Formula	System	Theory	Surface energy γ [J m⁻²]
oP10-chromium tetraboride	(001)-oriented surface, 8.5 Å thick film	PBEsol	3.5